Computed values

## CsBr3 (R-3m), Se substituting for Br (2-fold site), 1 in 24
OFR2 results
net magnetic moment of the simulation cell (spin only): 1 μB
highest spin moment of any atom: 0.417 μB

## C1 N4 Si2 (Aea2), point defect Ir(Si), doped with 12.5% iridium
r2SCAN+SOC results
net magnetic moment of the simulation cell (spin only): 0.948 μB
highest spin moment of any atom: 0.479 μB
largest magnitude of the atomic orbital moment μL: 0.094 μB